{"formula": "aqueous-phase scission of the gallium–oxygen bond in Ga(OH)2(H2O)-OGa(OH)2(H2O) (a molecular model for Ga2O3) by H3PO4", "case": "3 extra explicit H2O, [etchant] = 1 M, incoming ligand coordinates to the metal first", "xc": "ωB97M-V/SMD//B3LYP-D4", "remark": "this method missed its lab check; includes the metal's uptake of water; the metal may hold too few waters; forms with a further bridge, which can be much lower, were left out", "ΔE_elec of the reactant complex vs. separated reactants [kJ mol⁻¹]": -126.0, "Eel(TS1, Ga-O formation) − Eel(separated reactants) [kJ mol⁻¹]": -115.9, "ΔE(TS2, Ga–O cleavage) relative to separated reactants [kJ mol⁻¹]": -108.8, "product complex (PC) electronic energy relative to infinitely separated reactants [kJ mol⁻¹]": -132.5}
{"formula": "WO2Cl2(ads) → WO2Cl(ads) + Cl(ads) on tetragonal WSi2(112) (Si termination, Si precoverage 14.5 nm⁻²)", "case": "slab cell with a surface area of 1.24 nm²", "xc": "harmonic transition-state theory on RPBE//rev-vdW-DF2", "remark": "the surface itself rearranges; the search may have missed a lower arrangement of the layer; may be too fast, as any rise to the separated fragments isn't counted", "log10 of the rate constant of the forward reaction in s⁻¹ at 200 °C": 3.8, "log10 of the rate constant of the forward reaction in s⁻¹ at 300 °C": 5.1, "log10 of the rate constant of the forward reaction in s⁻¹ at 400 °C": 6.1}